Computed values

PdHBr6 in C2/m by rev-vdW-DF2 => volume 26 Å^3/atom
orthorhombic Ba2CoCuN2 in Pmmm by PBEsol => volume 18 Å^3/atom
rhombohedral PdZnO2 in R-3m by r2SCAN => volume 12 Å^3/atom
monoclinic TiNiAl6 in C2, -0.8% uniaxial strain along [100] by MEAM (force field) => volume 15 Å^3/atom
orthorhombic PtNiCuAl in Pmmm by PET-OMat-S (machine-learned potential) => volume 13 Å^3/atom
tetragonal Cs2NbCl4I2 in I4/mmm by PET-MAD-S 1.6 (machine-learned potential) => volume 35 Å^3/atom
monoclinic RePd6Au2 in C2/m, +0.5% biaxial strain in the (010) plane by PET-OMat-S (machine-learned potential) => volume 16 Å^3/atom
orthorhombic MnFe4PdCo2 in Pmmm by PBEsol => volume 12 Å^3/atom